tantalum phosphide in #186 was studied in PET-OMat-S (machine-learned potential) (remark: doubtful: it relaxed to a cell whose proportions differ from the given one's by over 8%), where its volume equals 19.1 Å³ per atom.